With r²SCAN, we obtain for B1 N1 Zr2 (R-3m) a computed energy band gap of 0.00 eV.
With r2SCAN+rVV10, we obtain for strontium gallium sulfide (Cccm) a formation enthalpy of -1.37 eV atom⁻¹.
Calculations on Ba2 O1 Se1 (P4/nmm) with r2SCAN+rVV10 yield a magnetization M of 0.00 μ_B/atom.
Calculations on chromium aluminium carbide MAX phase(0001) with r²SCAN (remark: on the Cr side of (0001), next to Cr) yield a DFT-r2SCAN reaction barrier for H2O dissociation from the adsorbed molecular precursor of 0.44 eV, a transition-state energy ETS for dissociative adsorption of H2O (r²SCAN) of -0.501 eV and an E_ads(dissociated H2O, adjacent fragments, r2SCAN) of -2.52 eV.
With r2SCAN+rVV10, we obtain for Sc3In6Zr6CTe18 (Cm) (no spin) a formation enthalpy of -0.81 eV atom⁻¹.
With r²SCAN, we obtain for chalcopyrite magnesium germanium diphosphide (remark: no self-trapped carrier was found) an EST (hole) of 0.00 eV.
With r²SCAN, we obtain for K3Au5Pb (Imma) a magnetization M of 0.00 μ_B/atom.
Calculations on Cl1 I1 Pt1 (P-1) with r²SCAN yield a ρ of 6.35 g/cm^3 and a cohesive energy per atom of 3.11 eV atom⁻¹.
With HSE, we obtain for Hf1 In2 S3 (P2_1/m) a computed energy band gap of 0.56 eV.
With r2SCAN+rVV10, we obtain for ilmenite-type TlSbO3 (R-3) a formation enthalpy of -1.43 eV atom⁻¹.
Calculations on N1 Ti3 (R-3c) with r²SCAN yield a formation enthalpy of -1.07 eV atom⁻¹.
Calculations on In1 Ta3 (Pm-3n) with r2SCAN+rVV10 yield an atomic volume of 18.4 Å^3/atom.